PBEsol on r2SCAN+rVV10 geometries predicts that an unsupported (112) nanosheet comprising 8 cationic layers of t-HfO2 (P42/nmc) (top and bottom surfaces each with 4 H2O added per 36 Å², Miller indices of the 3.6 × 3.6 × 5.2 Å cell) (remark: not checked against measurements; it may have no barrier to the lower form; only metastable) has an energy with respect to the bulk monoclinic (P21/c) phase and isolated H2O at 0 K of -58.1 meV per cation.